DFT results

[transition-state theory on rev-vdW-DF2//r2SCAN+rVV10 (no better than guessing on published processes)] clean W(110) vs. a-Si3N4 bearing 4.3 NH2/nm² and 4.3 NH/nm², initial uptake of MoCl5 after the inhibitor bis(dimethylamino)dimethylsilane (100 Pa; a layer with a one-molecule gap in each cell wherever it stays), precursor at 10 Pa (remark: this method missed its lab check on sticking probabilities; first steps on ideal surfaces, not a film's selectivity; one patch of a glass that a learned potential made; the limits are for a further step that takes 1 s or no time; the slab has a lower form; this approach missed its lab check on selectivity; uptake on Si3N4 may be too high; uptake on W(110) may be too high): log10 uptake-rate ratio, W(110) over Si3N4, at 550 °C (lower bound) = 0.4, orders of magnitude by which uptake on W(110) is faster than on Si3N4 at 550 °C, upper limit = 1.4